{"formula": "perovskite SrTiO3:Na,Ta (1 Na_Sr + 1 Ta_Ti per 8 f.u.)", "case": "one quasirandom arrangement, vanishing stress tensor, sp. gr. Cm", "xc": "DFT-PBEsol", "remark": "not checked against measurements", "min. optical phonon freq. at Γ (40 atoms/cell, no NAC) [cm⁻¹]": 31, "highest zone-centre optical phonon frequency in the 40-atom cell without LO-TO splitting [cm⁻¹]": 863}
{"formula": "anatase-phase TiO2/SiO2 superlattice with (100) interfaces", "case": "3 and 1 cation planes in turn, stress-free, space group Pmma", "xc": "DFT-PBEsol", "remark": "not checked against measurements", "min. optical phonon freq. at Γ (48 atoms/cell, no NAC) [cm⁻¹]": 65, "highest zone-centre optical phonon frequency in the 48-atom cell without LO-TO splitting [cm⁻¹]": 855}